bare Si(100), with buckled dimers (p(2×2)) versus methylated amorphous SiO2 (a model of SiOCH), with 2.8 Si-CH3 and 1.4 OH per nm², initial uptake of methylsilane with no inhibitor, precursor at 10 Pa / transition-state theory on r²SCAN+rVV10 (no better than guessing on published processes) (remark: this method missed its lab check on sticking probabilities; first steps on ideal surfaces, not a film's selectivity; one patch of a glass that a learned potential made; the limits are for a further step that takes 1 s or no time; the slab may have a lower form; this approach missed its lab check on selectivity; uptake on bare Si may be too low) / log10(uptake rate on bare Si / uptake rate on SiOCH) at 600 °C (lower bound): 7.5 / upper bound on log10 of the ratio of the uptake rate on bare Si to that on SiOCH at 600 °C: 8.6